Computed values

Calculations on Hf$_{4}$TaN$_{4}$ (I4/m, No. 87) (partner: Ag(001)) with r²SCAN yield a work of adhesion W$_{ad}$ on Ag(001) (r2SCAN) of 1.47 J m⁻².
With r²SCAN, we obtain for Sc$_{3}$HgN (Pm$\bar{3}$m, No. 221) (partner: Ag(001)) a work of adhesion W$_{ad}$ on Ag(001) (r2SCAN) of 1.72 J m⁻².
With r²SCAN, we obtain for Sc$_{3}$GaN (Pm$\bar{3}$m, No. 221) (partner: Ag(001)) a work of adhesion W$_{ad}$ on Ag(001) (r2SCAN) of 2.21 J m⁻².